{"formula": "Ru(10-10) slab with a single Ta-for-Ru substitution at 3.0 Å depth", "xc": "r2SCAN+rVV10 on rescaled rev-vdW-DF2 geometries", "remark": "the same calculation in rev-vdW-DF2 missed its lab check on pure metals", "substitution energy (Ta taken from solid Ta, Ru returned to solid Ru) [eV]": -1.05, "segregation energy (from the like site 4.6 Å deep, negative if this site is favored) [eV]": -0.26}
{"formula": "Ta_Nb defect 3.3 Å beneath the Si-terminated (10-12) surface of NbSi2", "xc": "BEEF-vdW on rescaled rev-vdW-DF2 geometries", "remark": "the same calculation in rev-vdW-DF2 missed its lab check on pure metals", "substitution energy (Ta taken from solid Ta, Nb returned to solid Nb) [eV]": 0.20, "segregation energy (from the like site 4.1 Å deep, negative if this site is favored) [eV]": -0.01}
{"formula": "N replacing one Rh atom at a depth of 3.3 Å in Si-terminated RhSi(011) (MnP structure)", "case": "off-site relaxation of N, indices for a cell with b < a < c", "xc": "BEEF-vdW on rescaled rev-vdW-DF2 geometries", "remark": "the same calculation in rev-vdW-DF2 missed its lab check on pure metals", "substitution energy (N taken from gaseous NH3 minus 3/2 H2, Rh returned to solid Rh) [eV]": 3.52}
{"formula": "Sn in place of one Si atom in the top plane of the Ru/Si-terminated CsCl-type RuSi(110) surface", "xc": "rev-vdW-DF2", "remark": "this method missed its lab check on pure metals", "substitution energy (Sn taken from solid α-Sn, Si returned to solid Si) [eV]": -0.30, "segregation energy (from the like site 4.2 Å deep, negative if this site is favored) [eV]": -2.48}
{"formula": "C in place of one Si atom 2.8 Å below the Si/Ti-terminated C54-TiSi2(131) surface", "case": "axes a < b < c, C relaxes off the site", "xc": "rev-vdW-DF2", "remark": "this method missed its lab check on pure metals", "substitution energy (C taken from gaseous CH4 minus 2 H2, Si returned to solid Si) [eV]": 3.74, "segregation energy (from the like site 4.6 Å deep, negative if this site is favored) [eV]": -0.34}
{"formula": "Ni in place of one Si atom 4.4 Å below the Co/Si-terminated CoSi(100) surface", "xc": "BEEF-vdW on rescaled rev-vdW-DF2 geometries", "remark": "the same calculation in rev-vdW-DF2 missed its lab check on pure metals; the clean slab may be magnetic", "substitution energy (Ni taken from ferromagnetic solid Ni, Si returned to solid Si) [eV]": 1.60}
{"formula": "single Cl-for-Ru substitution 1.3 Å under the terminating Al plane of RuAl(100)", "xc": "rev-vdW-DF2", "remark": "this method missed its lab check on pure metals; metastable, as the impurity lies over 1 eV lower away from the site", "substitution energy (Cl taken from gaseous HCl minus ½ H2, Ru returned to solid Ru) [eV]": 3.61, "segregation energy (from the like site 4.3 Å deep, negative if this site is favored) [eV]": 0.41}
{"formula": "Ag in place of one Si atom in the top plane of the Si-terminated CoSi2(111) surface", "xc": "r2SCAN+rVV10 on rescaled rev-vdW-DF2 geometries", "remark": "the same calculation in rev-vdW-DF2 missed its lab check on pure metals; the thin clean slab is slightly more stable with its upper planes slid", "substitution energy (Ag taken from solid Ag, Si returned to solid Si) [eV]": 1.53, "segregation energy (from the like site 6.1 Å deep, negative if this site is favored) [eV]": -1.02}
{"formula": "Pt substituting for one Al atom in the outermost atomic layer of Al-terminated Al3Ti(110)", "xc": "RPBE on rescaled rev-vdW-DF2 geometries", "remark": "the same calculation in rev-vdW-DF2 missed its lab check on pure metals", "substitution energy (Pt taken from solid Pt, Al returned to solid Al) [eV]": -0.94, "segregation energy (from the like site 5.4 Å deep, negative if this site is favored) [eV]": -0.10}
{"formula": "Sn in place of one Ir atom 0.6 Å below the Si-terminated IrSi(011) surface", "case": "axes b < a < c, Sn relaxes off the site", "xc": "BEEF-vdW on rescaled rev-vdW-DF2 geometries", "remark": "the same calculation in rev-vdW-DF2 missed its lab check on pure metals; metastable, as the impurity lies lower away from the site", "substitution energy (Sn taken from solid α-Sn, Ir returned to solid Ir) [eV]": 0.43}
{"formula": "Ta in place of one Si atom 4.4 Å below the Si-terminated tetragonal MoSi2(112) surface", "xc": "RPBE on rescaled rev-vdW-DF2 geometries", "remark": "the same calculation in rev-vdW-DF2 missed its lab check on pure metals", "substitution energy (Ta taken from solid Ta, Si returned to solid Si) [eV]": 1.56}
{"formula": "P substituting for one Si atom at a depth of 3.2 Å in Si-terminated Mo3Si(110)", "xc": "BEEF-vdW on rescaled rev-vdW-DF2 geometries", "remark": "the same calculation in rev-vdW-DF2 missed its lab check on pure metals", "substitution energy (P taken from gaseous PH3 minus 3/2 H2, Si returned to solid Si) [eV]": 0.40}
{"formula": "Mg in place of one Si atom 3.0 Å below the Si-terminated NiSi2(111) surface", "xc": "r2SCAN+rVV10 on rescaled rev-vdW-DF2 geometries", "remark": "the same calculation in rev-vdW-DF2 missed its lab check on pure metals", "substitution energy (Mg taken from solid Mg, Si returned to solid Si) [eV]": -0.43, "segregation energy (from the like site 4.6 Å deep, negative if this site is favored) [eV]": -0.10}
{"formula": "I_Si defect 2.1 Å beneath the Sc-terminated (010) surface of ScSi", "case": "axes c < a < b", "xc": "BEEF-vdW on rescaled rev-vdW-DF2 geometries", "remark": "the same calculation in rev-vdW-DF2 missed its lab check on pure metals", "substitution energy (I taken from gaseous HI minus ½ H2, Si returned to solid Si) [eV]": 1.98, "segregation energy (from the like site 5.4 Å deep, negative if this site is favored) [eV]": -0.39}
{"formula": "one germanium atom incorporated on the aluminum sublattice of CoAl at 4.1 Å below the Al/Co-terminated (110) face", "xc": "BEEF-vdW on rescaled rev-vdW-DF2 geometries", "remark": "the same calculation in rev-vdW-DF2 missed its lab check on pure metals", "substitution energy (Ge taken from solid Ge, Al returned to solid Al) [eV]": 0.92}
{"formula": "Ag-substituted Rh(100) (one host atom replaced in the top layer)", "xc": "rev-vdW-DF2", "remark": "this method missed its lab check on pure metals", "substitution energy (Ag taken from solid Ag, Rh returned to solid Rh) [eV]": -0.18, "segregation energy (from the like site 3.7 Å deep, negative if this site is favored) [eV]": -1.26}
{"formula": "Al in place of one Ta atom 4.0 Å below the Al-terminated Al3Ta(110) surface", "xc": "RPBE on rescaled rev-vdW-DF2 geometries", "remark": "the same calculation in rev-vdW-DF2 missed its lab check on pure metals", "substitution energy (Al taken from solid Al, Ta returned to solid Ta) [eV]": 1.88}
{"formula": "Al/Ni-terminated NiAl(110) with one Ni atom 2.1 Å below the surface replaced by Ga", "xc": "RPBE on rescaled rev-vdW-DF2 geometries", "remark": "the same calculation in rev-vdW-DF2 missed its lab check on pure metals", "substitution energy (Ga taken from gaseous GaH3 minus 3/2 H2, Ni returned to ferromagnetic solid Ni) [eV]": 0.31, "segregation energy (from the like site 4.2 Å deep, negative if this site is favored) [eV]": -0.39}
{"formula": "W substituted at the Mo position in non-crystalline MoN", "case": "averaged over sites", "xc": "PBEsol on r2SCAN geometries", "remark": "not checked against measurements; a learned potential made the glass", "substitution energy (against bulk W and bulk Mo) [eV]": 0.25}
{"formula": "Si-substituted Mo(100) (one host atom replaced in the top layer)", "xc": "BEEF-vdW on rescaled rev-vdW-DF2 geometries", "remark": "the same calculation in rev-vdW-DF2 missed its lab check on pure metals", "substitution energy (Si taken from solid Si, Mo returned to solid Mo) [eV]": -1.58, "segregation energy (from the like site 4.6 Å deep, negative if this site is favored) [eV]": -1.48}
{"formula": "substitutional Hf at a top-layer Al site of the Al/Sc-terminated Al3Sc(111) surface", "xc": "RPBE on rescaled rev-vdW-DF2 geometries", "remark": "the same calculation in rev-vdW-DF2 missed its lab check on pure metals", "substitution energy (Hf taken from solid Hf, Al returned to solid Al) [eV]": 1.05, "segregation energy (from the like site 4.9 Å deep, negative if this site is favored) [eV]": -0.07}
{"formula": "Mg replacing one Si atom at a depth of 0.6 Å in Ni-terminated δ-Ni2Si(100)", "case": "axis convention b < a < c", "xc": "r2SCAN+rVV10 on rescaled rev-vdW-DF2 geometries", "remark": "the same calculation in rev-vdW-DF2 missed its lab check on pure metals; the clean slab may be magnetic", "substitution energy (Mg taken from solid Mg, Si returned to solid Si) [eV]": 1.60}
{"formula": "Sn in place of one Ir atom 1.8 Å below the Ir(100) surface", "xc": "rev-vdW-DF2", "remark": "this method missed its lab check on pure metals; the real surface reconstructs, unlike this one", "substitution energy (Sn taken from solid α-Sn, Ir returned to solid Ir) [eV]": 0.72, "segregation energy (from the like site 3.8 Å deep, negative if this site is favored) [eV]": 0.02}
{"formula": "Cu(111) slab with a single Al-for-Cu substitution at 2.1 Å depth", "xc": "BEEF-vdW on rescaled rev-vdW-DF2 geometries", "remark": "the same calculation in rev-vdW-DF2 missed its lab check on pure metals", "substitution energy (Al taken from solid Al, Cu returned to solid Cu) [eV]": -0.61, "segregation energy (from the like site 4.1 Å deep, negative if this site is favored) [eV]": 0.07}